When an Al vacancy defect (VAl) in alpha-Al₂O₃ [R-3c] is calculated with hybrid DFT (HSE06) (remark: v_Al(+3) can rearrange into a lower defect; the host may rearrange around v_Al(+3); v_Al can rearrange into a lower defect; another spin is within 0.1 eV), the net spin magnetic moment m_s at defect charge +3 is 4 Bohr magnetons.
We ran hybrid DFT (HSE06) on W on Hf's site next to interstitial H in monoclinic HfO2 [P21/c] (remark: some electrons of W_Hf–H_i(-2) may be the host's own) and found that its net spin magnetic moment m_s at defect charge -2 is 1 Bohr magnetons.
When B on Ga's site next to Mn on Ga's site in wurtzite GaN [P63mc] is calculated with hybrid DFT (HSE06), the net spin magnetic moment m_s at defect charge +2 is 2 Bohr magnetons, the net spin magnetic moment m_s at defect charge +1 is 3 Bohr magnetons, the net spin magnetic moment m_s at defect charge 0 is 4 Bohr magnetons and the net spin magnetic moment m_s at defect charge -1 is 5 Bohr magnetons.
We ran hybrid DFT (HSE06) on the B–Al complex (BSi–AlSi) in 4H-SiC and found that its net spin magnetic moment m_s at defect charge 0 is 0 Bohr magnetons, its net spin magnetic moment m_s at defect charge -1 is 1 Bohr magnetons and its net spin magnetic moment m_s at defect charge -2 is 0 Bohr magnetons.
We ran hybrid DFT (HSE06) on the C–As complex (CSi–AsSi) in α-quartz SiO₂ [P3₂21] and found that its net spin magnetic moment m_s at defect charge +1 is 0 Bohr magnetons.
We ran hybrid DFT (HSE06) on Pt on Si's site next to interstitial Na in diamond cubic Si [Fd-3m] and found that its net spin magnetic moment m_s at defect charge +2 is 1 Bohr magnetons.